Simulation summary

Q: What does harmonic transition-state theory on RPBE//rev-vdW-DF2 give for the reaction HCHO* → CH2* + O* on Ru(0001) precovered with 1.3 cod per nm² (1.59 nm² cell, cod: 1,5-cyclooctadiene)?
A: The log10 kf(200 °C) in s⁻¹ is 4.7, the log10 kf(300 °C) in s⁻¹ is 6.2, the log10 kf(400 °C) in s⁻¹ is 7.3 and the log10 of the site-normalized backward rate constant in s⁻¹ at unit coverages, 300 °C is -2.4.

Task: estimate the harmonic transition-state theory on RPBE//rev-vdW-DF2 result for the elementary step Ir(1,3-cyclohexadiene)* + O* → Ir(cyclo[CH2CHCHCHCHCH])* + OH* over Ir(100) (chd: 1,3-cyclohexadiene).
Answer: log₁₀(k1/s⁻¹), forward step, per site with θ = 1 for each adsorbed reactant, T = 200 °C 2.8, log₁₀(k1/s⁻¹), forward step, per site with θ = 1 for each adsorbed reactant, T = 300 °C 4.5, log₁₀(k1/s⁻¹), forward step, per site with θ = 1 for each adsorbed reactant, T = 400 °C 5.7 and log10 of the site-normalized backward rate constant in s⁻¹ at unit coverages, 300 °C 2.0

Q: What does harmonic transition-state theory on RPBE//rev-vdW-DF2 give for the surface reaction H2O(ads) → OH(ads) + H(ads) on Rh(111) precovered with 1.9 ethylcyclopentadienyl groups per nm² (supercell area of 1.57 nm²)?
A: The log10 kf(200 °C) in s⁻¹ is 2.1, the log10 kf(300 °C) in s⁻¹ is 3.7, the log10 kf(400 °C) in s⁻¹ is 4.8, the log10 of the site-normalized backward rate constant in s⁻¹ at unit coverages, 300 °C is 7.4 and the log10(sr) at 300 °C, with sr the reactive sticking coefficient without blocking by the layer is -10.0.